Simulation summary

When the band of the bend of OH bonded to Si (the higher in wavenumber of 2 such; one mode per cell) at the reacting site after the step O-H* + Hf(MeCp)2Me(OMe) → O-Hf(MeCp)Me(OMe)* + MeCpH on α-cristobalite SiO2(101) surface with 4.9 single silanol groups per nm² (lateral cell size 1.6 nm²) is calculated with rev-vdW-DF2 (remark: not checked against measurements; the product may have lower forms), the out-of-plane IR intensity per cell is 1.9 km/mol.